B1 Rh3 Sc1 in Pm-3m by r²SCAN → ε″ (interband, 0.5 eV) 21, ε″ (interband, 0.75 eV) 20, ε″ (interband, 1 eV) 12, ε″ (interband, 1.25 eV) 12, ε″ (interband, 1.5 eV) 18, ε″ (interband, 2 eV) 25
Ni4Zn3 in R-3 by r²SCAN → ε″ (interband, 3 eV) 7.4, ε″ (interband, 5 eV) 7.9
Ca2AgGeSi2 in Fmmm by r²SCAN → ε″ (interband, 3 eV) 14, ε″ (interband, 5 eV) 7.2
Ba2 Bi2 Sr1 in P4/mbm by r²SCAN+rVV10 → ε″ (interband, 3 eV) 13, ε″ (interband, 5 eV) 5.9
Ag4 La1 Mg1 Zn2 in R-3m by r²SCAN → ε″ (interband, 3 eV) 7.3, ε″ (interband, 5 eV) 4.9
Mo2 V1 in Cmcm by r²SCAN → ε″ (interband, 3 eV) 22, ε″ (interband, 5 eV) 16
B6 Ru1 Sc2 in Pbam by r²SCAN → ε″ (interband, 3 eV) 17, ε″ (interband, 5 eV) 9.5
Al2 Au1 Pd1 in P4/mmm by r²SCAN → ε″ (interband, 0.5 eV) 24, ε″ (interband, 0.75 eV) 18, ε″ (interband, 1 eV) 9.5, ε″ (interband, 1.25 eV) 8.7, ε″ (interband, 1.5 eV) 15, ε″ (interband, 2 eV) 21
Ir1 Si1 Sr2 in R3m by r²SCAN+rVV10 → ε″ (interband, 0.5 eV) 39, ε″ (interband, 0.75 eV) 16, ε″ (interband, 1 eV) 8.2, ε″ (interband, 1.25 eV) 6.0, ε″ (interband, 1.5 eV) 8.3, ε″ (interband, 2 eV) 9.2
Al1 Mg4 Sc3 in Immm by r²SCAN → ε″ (interband, 0.5 eV) 57, ε″ (interband, 0.75 eV) 42, ε″ (interband, 1 eV) 42, ε″ (interband, 1.25 eV) 37, ε″ (interband, 1.5 eV) 32, ε″ (interband, 2 eV) 20
Ag2 Hf3 in I4/mmm by r²SCAN → ε″ (interband, 3 eV) 14, ε″ (interband, 5 eV) 7.0
B2 CaCd in Pm-3m by r²SCAN → ε″ (interband, 0.5 eV) 8.1, ε″ (interband, 0.75 eV) 3.1, ε″ (interband, 1 eV) 2.9, ε″ (interband, 1.25 eV) 2.7, ε″ (interband, 1.5 eV) 2.7, ε″ (interband, 2 eV) 7.5